{"compound": "rhombohedral SnSSe", "space_group": "R3m, #160", "system": "lattice fixed to that of WSSe", "method": "PBE+D3(BJ)", "DOS within ~0.2 eV of E_F [states/eV per atom]": 0.574, "avg. Fermi velocity v_F [10⁵ m/s]": 7.265}
{"compound": "rhombohedral SrHfCO", "space_group": "R3m, #160", "system": "biaxial ε_∥ = -1.6%, (0001) plane", "method": "DFT (PBE)", "strain perpendicular to the (0001) plane [%]": 0.729}
{"compound": "orthorhombic Sn2SiGeO8", "space_group": "Pmmm, #47", "method": "rSCAN", "calculated direct band gap [eV]": 1.690}
{"compound": "W2Mo2Se5Te3", "space_group": "P3m1", "method": "DFT (LDA)", "calculated direct band gap [eV]": 0.961}
{"compound": "BiTiO3", "space_group": "Pm-3m", "system": "at 8 GPa", "method": "DFT (PBEsol)", "volume per atom [Å^3/atom]": 11.6}
{"compound": "monoclinic WO2", "space_group": "P2_1/c, #14", "method": "DFT (r2SCAN)", "DOS within ~0.4 eV of E_F [states/eV per atom]": 0.172}
{"compound": "TiO2-II", "method": "DFT (PBEsol)", "lowest optical phonon frequency at Γ (imaginary shown as negative) [1/cm]": 147.1, "one-third of the trace of the high-frequency dielectric tensor": 7.511, "zero-frequency electronic refractive index (directional average)": 2.741, "experimental value": "TiO2 (phase not stated): refractive index = 2.9 (at 488 nm, 298 K); TiO2 (rutile, P42/mnm): electronic permittivity = 7.37 (weighted mean over directions)"}
{"compound": "WTi3O8", "space_group": "C2/m", "system": "+1% biaxial strain in the (001) plane", "method": "DFT (r2SCAN)", "volume per atom [Å^3/atom]": 10.8}
{"compound": "orthorhombic Fe2Co3PtNi2", "space_group": "Pmmm, #47", "system": "(001)-plane biaxial strain: -3%, cell clamped out of plane", "method": "DFT (PBEsol)", "mean NN distance [Å]": 2.423, "minimum distance from Ni to its nearest neighbors [Å]": 2.422, "maximum distance from Ni to its first-shell neighbors [Å]": 2.514}
{"compound": "Bi2Te3", "system": "2D sheet", "method": "DFT (PBE)", "calculated direct band gap [eV]": 1.218}
{"compound": "rhombohedral ordered InSe0.5S0.5", "space_group": "R3m, #160", "method": "DFT (LDA)", "volume per atom [Å^3/atom]": 26.6}
{"compound": "GeInSbTe4", "space_group": "R3m", "method": "rVV10", "calculated energy gap [eV]": 0.00}